Si2CGe (P-4m2), neutral C vacancy, 32-atom cell / GFN1-xTB (tight binding) / DOS near EF (about ±0.4 eV) 0.266 states/eV per atom
trigonal Al2InP3 (#156), (11-20) face, 7.9 Å thick film / DFT (PBEsol) / electron affinity χ 4.28 eV
hexagonal GaHfRh (#189) / DFT (PBE) / a-axis length 7.319 Å / cell parameter along the c axis 3.277 Å / crystal density 11.51 g/cm3 / average nearest-neighbor distance 2.680 Å / minimum distance between any two atoms 2.597 Å [experiment: a = 7.237, c = 3.296 Å (Fe2P type)]
monoclinic ordered Ga0.5Al0.5As (#8), (010) face, 10.0 Å thick film / HSE06@PBE / calculated minimum direct band gap 2.272 eV
InSe, Pb substitutional on In (PbIn) in a sheet, sublattice concentration 1/18 / hybrid DFT (HSE06) / largest local spin magnetic moment μ_spin 0.158 μB
In2GaAlP4 (Cm), (010) surface, 4.0 Å film / DFT (PBE) / electron affinity χ 3.58 eV
orthorhombic InPd2Sb (#51), (100) face, 7.9 Å thick film / DFT (PBE) / E_vac − EF 4.41 eV
rhombohedral ordered GaP0.8As0.2 (#160), (11-20) face, 5.8 Å thick film / DFT (r2SCAN) / electron affinity χ 4.97 eV